## amorphous InZnO_x (In/Zn = 2/1), In atom (with a share of the trapped electrons; neighbours O at 2.12, 2.15, 2.28 and 2.56 Å; nearest metal In at 2.97 Å; 4.5 Å from the defect) at interstitial H (charge -1; as a hydroxyl; nearest metals Zn at 2.5 Å, Zn at 2.6 Å, In at 2.7 Å, In at 2.8 Å and In at 2.9 Å)
r²SCAN ΔSCF results
remark: not checked against measurements; a learned potential made the glass; metals trap two of the electrons, and in HSE06 such forms are almost never as stable as charge +1; includes a lasting rearrangement of the glass; without the cell's charged background, about 0.2 eV higher per unit of positive charge
core-level In 3d binding-energy shift (relative to its element's mean in the defect-free film): 0.17 eV

## amorphous In-Ga-Zn oxide (In:Ga:Zn = 2:1:2), Ga atom (bonded to 4 O; 3.96 Å from the defect) at interstitial H (charge -1; as a hydroxyl; nearest metals Zn at 2.6 Å, Zn at 2.7 Å, In at 2.7 Å, Ga at 3.0 Å and Zn at 3.2 Å)
LAK on r²SCAN geometries results
remark: such values missed their lab check; a learned potential made the glass; it may ionize in a larger cell; metals trap two of the electrons, and in HSE06 such forms are almost never as stable as charge +1; includes a lasting rearrangement of the glass
quadrupole coupling C_Q of ⁷¹Ga: 28.3 MHz

## the reaction ScCp2Cl(g) + 5/2 Si2Cl6(g) → ScSi(s) + 4 SiCl4(g) + 5 C2H2(g)
r²SCAN+rVV10//rev-vdW-DF2 results
remark: this method missed its lab check, putting depositions too far uphill
electronic reaction energy: 12.74 eV
reaction free energy with each gas at 1 bar (200 °C): 8.22 eV
reaction free energy with each gas at 1 bar (300 °C): 7.39 eV
reaction free energy with each gas at 1 bar (400 °C): 6.56 eV

## tetragonal germania, complex of aluminum on the germanium site and nitrogen on the oxygen site (Al_{Ge}–N_{O}), charge +1, spin 1/2, about C1 symmetry, nucleus: O with 3 Ge at 1.85 to 1.92 Å, 2.5 Å from the atom with the most spin
r²SCAN on HSE06 geometries results
remark: this charge is never the stable one; in a test radical the isotropic part was over 25% off the all-electron value
isotropic ¹⁷O hyperfine coupling a: -5.61 MHz
axial ¹⁷O hyperfine coupling b (A∥ = a + 2b): -3.76 MHz

## intermediate of the gas-phase ligand exchange Pt(acac)2 + Al(CH3)2Cl → Pt(acac)Cl + Al(acac)(CH3)2, singlet, with both the old and the new bonds; acac: acetylacetonate
PBE0-D3(BJ)//ωB97X-D3(BJ) results
remark: not checked against measurements
enthalpy at 298 K relative to the separated reactants: -82.0 kJ/mol

## supported Rh_3 cluster on bare hex-La2O3(0001), without surface reaction
r²SCAN+rVV10 results
remark: this method missed its lab check
energy of the heaped or upright form less the flat-lying form: 1.04 eV

## zero-bias junction of FE ZrO2(001) (Pca2_1) with Ti-terminated TiN(111) on both sides, 8 cation planes thick, rock-salt TiN strained to fit the film, abrupt single-domain model, polarization counted from cubic fluorite, with 1/2 F added for each outermost cation at its top interface, polarized toward the top interface
LDA on r²SCAN+rVV10 geometries results
remark: not checked against measurements; a band edge is near the Fermi level in r2SCAN+rVV10, so carriers may spill into the film in the reference capacitor; electrons in the film probably pin an interface's barrier in the reference capacitor
shift of the top interface's electron barrier from the stoichiometric interface's: 0.43 eV

## intermediate in the aqueous oxidation of the Ge-H bond of Ge(SiH3)2(OH)-H (a cluster model of SiGe) by H2O2, 3 further explicit waters, etchant at 1 mol/L, multistep oxidation; at this point: adduct
ωB97M-V/SMD//B3LYP-D4 results
Ge-H Wiberg bond order (bond to the leaving group): 0.92
intrinsic atomic orbital charge on the central Ge: 0.48 e
intrinsic atomic orbital charge on the leaving H: -0.10 e